DFT results

At the DFT (r2SCAN) level, Mn2ZnTe3 (space group P-3m1) (-1.5% uniaxial strain along [0001], other dimensions held) shows a net magnetic moment of 1.51 μB per atom.
At the DFT (PBEsol) level, a two-dimensional (2D) nanosheet of Sc4NOCl4 shows a mean distance to the nearest neighbour of 2.351 Å, a height between the outermost atoms of 5.688 Å, a lattice constant a of 3.327 Å, a lattice constant b of 5.762 Å and a mean distance from the N site to its 6 nearest neighbours of 2.222 Å.
Experiment gives unstrained SrTiO3 (cubic perovskite, Pm-3m) a smallest direct gap of 3.75 eV. At the PBE0 level, SrTiO3 (space group P63/mmc, No. 194) ((0001) plane strained biaxially by +3.6%) shows a calculated smallest direct gap of 3.865 eV.
According to DFT (LDA), V3Mn3Sn2 (space group Pm, No. 6) has a net magnetic moment of 0.34 μB per atom.
According to LAK, a sheet of GeBi2STe3 (+3% uniaxial strain in its plane, at right angles to a shortest lattice vector) (remark: doubtful) has an electron affinity of 4.90 eV.
At the DFT (PBE) level, InAlO3 (space group P63/mmc, No. 194) ((10-10) plane strained biaxially by +1%) (remark: without LO-TO splitting) shows a highest zone-center phonon frequency of 715 cm⁻¹.
At the DFT (PBEsol) level, Cs2Pb2Cl3Br3 (space group Pmmm) (+2.4% uniaxial strain along [010], other dimensions held) shows a mean distance to the nearest neighbour of 3.098 Å, a shortest distance from Cl to its first shell of neighbours of 2.790 Å and a longest distance from Cl to its first shell of neighbours of 2.795 Å.
At the rev-vdW-DF2 level, WMo3Se8 (space group Pmm2, No. 25) ((010) plane strained biaxially by -3.6%) shows a calculated band gap of 0.87 eV.
At the PET-OMat-S (machine-learned potential) level, LiCo7O8 (space group R-3m, No. 166) (remark: doubtful) shows a bulk modulus of 150 GPa.
According to DFT (PBE), a sheet of VMo2S6 (on the lattice of VSn2S6) has a calculated band gap of 0.00 eV.
At the PET-OMat-S (machine-learned potential) level, Ni4MgGe (space group P-6m2, No. 187) (under 10 GPa) shows a volume of 11.4 Å³ per atom.
Experiment gives NaFeO2 (β, Pna21) an ordered moment of 4.2 μB (for Fe, 290 K). At the DFT (PBEsol) level, alpha-NaFeO2 (space group R-3m) (remark: not the ground state) shows a density of states within about 0.2 eV of the Fermi level of 0.693 states/eV per atom, a mean Fermi velocity of 1.310 10⁵ m/s, a spin polarisation near the Fermi level of -0.33 % and a largest spin moment on one atom of 3.866 μB.
At the DFT (r2SCAN) level, huanzalaite (MgWO4) (remark: doubtful) shows a hole mass (harmonic mean over directions) of 3.999 m_e.
Experiment gives Fe3Al (Fm-3m) a saturation moment per atom of 1.3 μB. According to r²SCAN+rVV10, L12 Fe3Al (space group Pm-3m, No. 221) (↑↓↑↓ spin stacking of (111) planes) has a net magnetic moment of 0.00 μB per atom.
According to PBEsol+D3, Ga2Al3P3As2 (space group R3m, No. 160) ((0001) plane strained biaxially by -1.5%) has a hole mass (harmonic mean over directions) of 0.241 m_e.
At the DFT (PBEsol) level, InAl3N4 (space group P3m1) (at 8 GPa) shows a mean electron effective mass of 0.29 electron masses.